CdZnS2 (No. 8); GGA-PBEsol; E_form: -0.71 eV/atom